r²SCAN+rVV10 predicts that tetragonal TiAlN₂(001) [rock salt (100)] on cubic KZnF₃(100) (remark: this method failed a lab check: work of separation) has a work of interfacial separation of 1.92 J m⁻². r²SCAN+rVV10 gives tetragonal BaNb₄O₆(001) on 1T'-MoTe₂(001) a work of interfacial separation of 0.801 J m⁻², a shortest distance across the interface of 3.41 Å and a work function of the film minus that of the substrate of -3.40 eV. r²SCAN+rVV10 predicts that Fm-3m NaCl(100) on Pm-3m TlCl(100) has a work of interfacial separation of 0.155 J m⁻², a shortest distance across the interface of 3.36 Å and an interface dipole potential step ΔV of -0.162 eV. r²SCAN+rVV10 gives tetragonal CoSn₂(101) on tetragonal Ba₂ZrO₄(001) (remark: this method failed a lab check: work of separation) a work of interfacial separation of 0.709 J m⁻².